Simulation summary

MnPbBa<sub>2</sub>O<sub>6</sub> (space group P-3m1), FM configuration
functional: r2SCAN
highest spin magnetic moment among all atomic sites: 2.842 Bohr magnetons

AuAg2Sb4 (space group C2/m)
functional: PBEsol
atomic volume: 23.5 A^3/atom